DFT results

r²SCAN gives the 193Ir Mössbauer parameters of AcScIrO<sub>6</sub> (P312) an Ir quadrupole splitting of -0.07 mm/s, an iridium electric field gradient (V<sub>zz</sub>) of -0.42 ×10²¹ V/m² and an EFG asymmetry (Ir) of 0.86.
r²SCAN gives the 193Ir Mössbauer parameters of Mg<sub>3</sub>RhIr<sub>2</sub>Sn<sub>3</sub> (P-62m) an Ir quadrupole splitting of 1.55 mm/s, an iridium electric field gradient (V<sub>zz</sub>) of 10.0 ×10²¹ V/m² and an EFG asymmetry (Ir) of 0.00.
r²SCAN gives the 197Au Mössbauer parameters of Sc<sub>3</sub>PtAu<sub>2</sub> (P4/mmm) an Au quadrupole splitting of 0.10 mm/s, a gold electric field gradient (V<sub>zz</sub>) of 0.91 ×10²¹ V/m² and an EFG asymmetry (Au) of 0.00.
r²SCAN gives the 193Ir Mössbauer parameters of LaScIr (Pnma) an Ir quadrupole splitting of 6.80 mm/s, an iridium electric field gradient (V<sub>zz</sub>) of 44.0 ×10²¹ V/m² and an EFG asymmetry (Ir) of 0.13.
r²SCAN gives the 197Au Mössbauer spectrum of Mg2Pd6Au (P42/mnm) an Au quadrupole splitting of -1.28 mm/s, a gold electric field gradient (V<sub>zz</sub>) of -12.0 ×10²¹ V/m² and an EFG asymmetry (Au) of 0.12.
r²SCAN gives the 193Ir Mössbauer parameters of La<sub>12</sub>RuIr<sub>6</sub> (R-3) an Ir quadrupole splitting of -3.70 mm/s, an iridium electric field gradient (V<sub>zz</sub>) of -22.2 ×10²¹ V/m² and an EFG asymmetry (Ir) of 0.71.
r²SCAN gives the 197Au Mössbauer parameters of Ho<sub>3</sub>AuO<sub>6</sub> (P-1) an Au quadrupole splitting of 1.38 mm/s, a gold electric field gradient (V<sub>zz</sub>) of 12.3 ×10²¹ V/m² and an EFG asymmetry (Au) of 0.57.
r²SCAN predicts that the 197Au Mössbauer parameters of SrMg<sub>2</sub>AuSi (I4mm) has an Au quadrupole splitting of -2.69 mm/s, a gold electric field gradient (V<sub>zz</sub>) of -25.3 ×10²¹ V/m² and an EFG asymmetry (Au) of 0.00.